Computed values

According to DFT (r2SCAN), Mo (bcc) sigma-5 (210)[001] symmetric tilt boundary containing W (one solute per 0.89 nm² of GB, occupying the most loosely packed Mo site) (remark: this method missed its lab check) has a segregation energy relative to a substitutional site in bulk Mo (negative = favorable segregation) of 0.11 eV.